Crystal; System; Method; Remark; Result
Ga2O3 (amorphous); Ga atom (bonded to 4 O at 1.83 to 1.88 Å) (the higher in coupling of 2 such), pristine, quenched model 5; r2SCAN with semicore states; "such values missed their lab check; a learned potential made the glass"; quadrupole coupling C_Q of ⁷¹Ga 12.6 MHz
amorphous 1:4:1 indium-gallium-zinc oxide; "Ga atom (neighbours O at 1.81, 1.85 and 1.87 Å; H at 1.63 Å; nearest metal Ga at 3.00 Å; 1.63 Å from the defect) at an O vacancy holding two H (charge +2; as one H on metal and a hydroxyl; the missing O was bonded to 3 Ga and 1 Zn; nearest metals Ga at 1.8 Å, Ga at 2.0 Å, Ga at 2.4 Å, Zn at 2.7 Å and Ga at 3.5 Å)"; DFT-r2SCAN; "such values missed their lab check; a learned potential made the glass"; "quadrupole coupling C_Q of ⁷¹Ga -18.5 MHz; field-gradient asymmetry η 0.49"
amorphous In-Ga oxide (In:Ga = 1:2); "Ga atom (bonded to 4 O; 3.84 Å from the defect) at an O vacancy (charge 0; the missing O was bonded to 3 Ga; nearest metals Ga at 1.6 Å, Ga at 1.7 Å, Ga at 2.3 Å, Ga at 2.9 Å and Ga at 3.1 Å)"; DFT-r2SCAN; "such values missed their lab check; a learned potential made the glass"; "quadrupole coupling C_Q of ⁷¹Ga 11.3 MHz; field-gradient asymmetry η 0.70"
amorphous Ga-Zn-O with Ga:Zn = 5:1; "Ga atom (bonded to 4 O; 3.08 Å from the defect) at an O vacancy (charge 0; the missing O was bonded to 3 Ga; nearest metals Ga at 1.2 Å, Ga at 1.7 Å, Ga at 2.6 Å, Ga at 3.1 Å and Ga at 3.1 Å)"; DFT-r2SCAN; "such values missed their lab check; a learned potential made the glass; includes a lasting rearrangement of the glass"; "quadrupole coupling C_Q of ⁷¹Ga -12.9 MHz; field-gradient asymmetry η 0.60"
amorphous Ga-Zn-O with Ga:Zn = 2:1; "Ga atom (bonded to 4 O; 2.60 Å from the defect) at an O vacancy holding one H (charge -1; as H on metal; the missing O was bonded to 3 Ga; nearest metals Ga at 1.5 Å, Ga at 1.7 Å, Ga at 2.1 Å, Zn at 3.6 Å and Ga at 3.6 Å)"; LAK on r2SCAN geometries; "such values missed their lab check; a learned potential made the glass; metals trap two of the electrons"; quadrupole coupling C_Q of ⁷¹Ga 14.3 MHz
amorphous 1:2:1 indium-gallium-zinc oxide; "Ga atom (bonded to 5 O; 3.90 Å from the defect) at an O vacancy holding one H (charge +1; as H on metal; the missing O was bonded to 1 In and 2 Zn; nearest metals Zn at 1.9 Å, In at 1.9 Å, Zn at 1.9 Å, Ga at 3.5 Å and Ga at 3.7 Å)"; HSE06 on r2SCAN geometries; "such values missed their lab check; a learned potential made the glass; includes a lasting rearrangement of the glass"; quadrupole coupling C_Q of ⁷¹Ga -11.9 MHz
amorphous In-Ga-O with In:Ga = 1:5; "Ga atom (bonded to 5 O; 3.82 Å from the defect) at interstitial H (charge +1; as a hydroxyl; nearest metals Ga at 2.3 Å, Ga at 2.5 Å, In at 2.5 Å, Ga at 2.6 Å and Ga at 3.0 Å)"; HSE06 on r2SCAN geometries; "such values missed their lab check; a learned potential made the glass"; quadrupole coupling C_Q of ⁷¹Ga -12.3 MHz